Calculated properties

compound; system; functional; remark; q (E_VBM ≤ EF ≤ E_CBM, Si0.75Ge0.25) [e]
oxygen vacancy near the interface of a HfO2/SiO2 bilayer on (001)-oriented Si0.75Ge0.25 strained to the lattice parameter of Si; 2.2 Å into the amorphous SiO2 from interface 1, the upper (001) face of Si0.75Ge0.25 against SiO2, at a site bonded to 2 Si; hybrid DFT (HSE06); "one site in one model; shallow levels aren't counted"; 0.00
near-interface V_O, SiO2 on Si-strained Si0.75Ge0.25(001); 3.0 Å into the amorphous SiO2 from interface 2, at a site bonded to 2 Si; DFT (r2SCAN); "one site in one model; shallow levels aren't counted"; 0.00